Calculated properties

* Al₂Ag₂Ba (space group P4/nmm, no. 129), (1 0 0) surface, slab thickness = 9.2 Å: WC density of states within about 0.2 eV of the Fermi level 0.652 states/eV per atom
* AlPt₃Fe₂ (space group Cmmm, no. 65), (0 1 0) surface, slab thickness = 17.5 Å: HSE06 hybrid DFT (remark: doubtful: it includes the strain energy of another functional's geometry) surface energy 1.9 J/m2